Simulation summary

Crystal & Symmetry & Case & Method & Result & experimental value \\
\hline
Co1 Fe1 Si1 W1 & F-43m & using the NbFeCoSi cell parameters & r²SCAN+rVV10 & DOS near E$_F$ (about ±0.2 eV) 0.453 states/eV per atom; ⟨v$_F$⟩ 4.208 10⁵ m/s; spin polarization P close to the Fermi level 79.14 %; max. atomic spin moment m$_s$ 1.523 Bohr magnetons & - \\
iridium monosilicide & P4/nmm & - & MS1 & DOS near E$_F$ (about ±0.2 eV) 0.622 states/eV per atom; ⟨v$_F$⟩ 4.916 10⁵ m/s & - \\
Ge1 Ru2 Sb1 & Pmc2$_1$ & - & DFT-PBEsol & DOS near E$_F$ (about ±0.2 eV) 0.394 states/eV per atom; VRH shear modulus G 81.51 GPa; VRH Young's modulus 211.3 GPa; ν$_{VRH}$ 0.296; longitudinal wave velocity of the polycrystalline aggregate 5.281 km s⁻¹; transverse elastic wave velocity in the polycrystal 2.840 km s⁻¹ & - \\
Y4Sc2C3 & C2/m & - & DFT-r2SCAN & DOS near E$_F$ (about ±0.2 eV) 0.774 states/eV per atom & - \\
quaternary Heusler MnCoNiSn & F-43m & - & DFT-r2SCAN & DOS near E$_F$ (about ±0.2 eV) 0.241 states/eV per atom; ⟨v$_F$⟩ 7.343 10⁵ m/s; spin polarization P close to the Fermi level 29.21 %; max. atomic spin moment m$_s$ 3.877 Bohr magnetons & - \\
Cu3BiS4 & I-42m & on the lattice of Cu3SbS4 & DFT-HSE06 & DOS near E$_F$ (about ±0.2 eV) 0.292 states/eV per atom & - \\
Au3 Pd1 Zr2 & P4mm & - & OFR2 & DOS near E$_F$ (about ±0.2 eV) 0.409 states/eV per atom & - \\
SRO & I4/mcm & (110)-plane biaxial strain: +1%, cell clamped out of plane & DFT (LDA) & DOS near E$_F$ (about ±0.2 eV) 0.673 states/eV per atom; spin polarization P close to the Fermi level -9.61 %; max. atomic spin moment m$_s$ 0.964 Bohr magnetons & unstrained SrRuO3 (perovskite, Pnma): ordered moment 1.4 μB (for Ru, neutron diffraction) \\
chromium phosphide & I4$_1$md & - & DFT-PBEsol & DOS near E$_F$ (about ±0.2 eV) 0.961 states/eV per atom; ⟨v$_F$⟩ 2.308 10⁵ m/s & - \\
Ba1 Cu2 Ni1 & R-3m & - & DFT-r2SCAN & DOS near E$_F$ (about ±0.2 eV) 0.550 states/eV per atom; ⟨v$_F$⟩ 4.713 10⁵ m/s; Drude ħω_p (rms average over x, y and z) 4.542 eV; ħω_p,ab 5.161 eV; Drude plasma energy ħω_p along the c axis 2.935 eV; directionally averaged resistivity–mean free path product 13.78 10⁻¹⁶ Ω m² & - \\
Ir1 Mg1 Ti2 & Fm-3m & using the MgSc$_2$Ir cell parameters & DFT-r2SCAN & DOS near E$_F$ (about ±0.2 eV) 1.222 states/eV per atom; ⟨v$_F$⟩ 1.867 10⁵ m/s; Drude ħω_p (rms average over x, y and z) 2.578 eV; directionally averaged resistivity–mean free path product 14.60 10⁻¹⁶ Ω m² & - \\
Ge2 Hf1 Nb2 Ta1 & I4mm & - & DFT-PBEsol & DOS near E$_F$ (about ±0.2 eV) 0.402 states/eV per atom; VRH shear modulus G 61.55 GPa; VRH Young's modulus 165.4 GPa; elastic stiffness c11 214.5 GPa; elastic stiffness c12 179.6 GPa; elastic stiffness c13 115.4 GPa & - \\
Mo2 N4 Ru1 Ti1 & P-3m1 & - & DFT (LDA) & DOS near E$_F$ (about ±0.2 eV) 0.661 states/eV per atom & - \\
Sb2 Sc3 Se1 & Immm & - & r²SCAN+SOC & DOS near E$_F$ (about ±0.2 eV) 0.371 states/eV per atom & - \\
L12 PdCu$_3$ & - & - & DFT-r2SCAN & DOS near E$_F$ (about ±0.2 eV) 0.340 states/eV per atom; Drude ħω_p (rms average over x, y and z) 7.216 eV; directionally averaged resistivity–mean free path product 8.007 10⁻¹⁶ Ω m²; relative energy E$_{rel}$ (reference: I4/mmm structure) -7.90 meV/atom & - \\
Co1 Pt2 Si6 & P-3m1 & - & TM & DOS near E$_F$ (about ±0.2 eV) 0.175 states/eV per atom & - \\